Computed values

Crystal  Case  Functional  Remark  Result
gaseous SeMe(CF3)  name: methyl(trifluoromethyl)selenium  r²SCAN-D4//ωB97X-D3(BJ)  not checked against measurements  adiabatic ionisation energy 9.07 eV; adiabatic electron affinity (AEA) with the anion as a loose complex of fragments 0.34 eV; vertical photodetachment energy of the anion (loosely associated fragments) 3.14 eV
gaseous SF  name: sulfur monofluoride  PBE0-D3(BJ)//ωB97X-D3(BJ)  -  adiabatic ionisation energy 10.09 eV
gaseous GeS  name: germanium monosulfide  r²SCAN-D4//ωB97X-D3(BJ)  not checked against measurements  adiabatic ionisation energy 9.98 eV; vertical electron affinity 0.60 eV; adiabatic electron affinity (EA_a) 0.75 eV; negative-ion vertical detachment energy 0.82 eV
gaseous MoH2Cl2  name: dichlorodihydridomolybdenum  PBE0-D3(BJ)//ωB97X-D3(BJ)  not checked against measurements; a ground state's spin is unsure  IP_ad (cation rearranges during geometry optimization) 8.67 eV
gaseous BClI2  name: chlorodiiodoborane  r²SCAN-D4//ωB97X-D3(BJ)  not checked against measurements  IP_ad (cation rearranges during geometry optimization) 9.16 eV; vertical electron affinity 0.76 eV; adiabatic electron affinity (EA_a) 1.24 eV; negative-ion vertical detachment energy 2.06 eV
gaseous AsEt2  name: diethylarsenic  r²SCAN-D4//ωB97X-D3(BJ)  -  adiabatic ionisation energy 7.44 eV
gaseous GaMe2F  name: fluorodimethylgallium  B2GP-PLYP-D3(BJ)//ωB97X-D3(BJ)  not checked against measurements  adiabatic ionisation energy 9.54 eV; adiabatic electron affinity (EA_a) 0.15 eV; negative-ion vertical detachment energy 1.11 eV
gaseous CH3  name: methyl radical  r²SCAN-D4//ωB97X-D3(BJ)  -  adiabatic ionisation energy 10.15 eV
gaseous AlCl2(NH2)  name: amidodichloroaluminium  PBE0-D3(BJ)//ωB97X-D3(BJ)  not checked against measurements  adiabatic ionisation energy 9.79 eV; adiabatic electron affinity (EA_a) 0.71 eV; negative-ion vertical detachment energy 2.06 eV
gaseous SBr  name: sulfur monobromide  CCSD(T)//ωB97X-D3(BJ)  -  adiabatic ionisation energy 9.38 eV
gaseous GeCl2  name: germanium dichloride  ωB97M-V//ωB97X-D3(BJ)  not checked against measurements  adiabatic ionisation energy 10.13 eV; vertical electron affinity 1.13 eV; adiabatic electron affinity (EA_a) 1.42 eV; negative-ion vertical detachment energy 1.63 eV
gaseous AlH2(NMe2)  name: (dimethylamido)dihydridoaluminium  r²SCAN-D4//ωB97X-D3(BJ)  not checked against measurements  adiabatic ionisation energy 7.95 eV
gaseous Ir(OMe)  name: methoxoiridium  PBE0-D3(BJ)//ωB97X-D3(BJ)  not checked against measurements  adiabatic ionisation energy 8.17 eV; vertical electron affinity 1.21 eV
gaseous BMe2(NSi2H6)  name: (disilylamino)dimethylborane  ωB97M-V//ωB97X-D3(BJ)  not checked against measurements  adiabatic ionisation energy 8.93 eV
gaseous PH2I  name: iodophosphine  r²SCAN-D4//ωB97X-D3(BJ)  not checked against measurements  adiabatic ionisation energy 9.05 eV; vertical electron affinity 0.21 eV; adiabatic electron affinity (EA_a) 1.36 eV; negative-ion vertical detachment energy 2.35 eV
gaseous Ru(CO)(NH3)  name: ammine(carbonyl)ruthenium  B2GP-PLYP-D3(BJ)//ωB97X-D3(BJ)  not checked against measurements; a ground state's spin is unsure  adiabatic ionisation energy 6.76 eV